1. L12 AuPd3 [Pm-3m], (111) surface, 6.8 Å film: PBEsol surface energy 1.56 J m⁻²
2. ZrTiSn2S8, nanosheet: r²SCAN+rVV10 conduction band minimum below the vacuum level 6.33 eV
3. BiBr3 [P-31m], nanosheet, layer number N = 1: rSCAN conduction-band effective mass 0.52 m_e
4. fluorite-type NiSi2(111) surface, slab thickness = 15.6 Å: LDA electron work function 4.75 eV [expt.: NiSi2 (Fm-3m): work function 5.03 eV]